## Ba3P2O2Se6 [P-3m1], (0001) biaxial strain, ε∥ = +1.5%, ε⊥ = 0
v2-sregTM results
calculated band gap: 1.29 eV

## RuScSr2O6 [Fm-3m]
PBEsol results
remark: not the ground state
calculated band gap: 0.00 eV

## SrBaTe2 [P4/mmm], +1% strain applied along the [001] axis
HSE06 results
calculated band gap: 2.42 eV

## SbSeO [I4/mmm], on the lattice of BiSeO
HSE06 results
calculated band gap: 0.46 eV

## Nb2Lu2S3O5 [P1]
r2SCAN results
calculated band gap: 1.76 eV

## BiY2O2 [I4/mmm], +3% strain applied along the [100] axis
HSE06 results
calculated band gap: 0.00 eV
experiment: unstrained BiY2O2 (I4/mmm): band gap 0 eV (a metal, no gap)

## In3Ga2AlP6 [C222], on the lattice of In3Ga2AlAs6
GW (G0W0@r²SCAN) results
calculated band gap: 1.29 eV

## Ti2NSb [R3m]
vdW-DF3-opt1 results
calculated band gap: 0.00 eV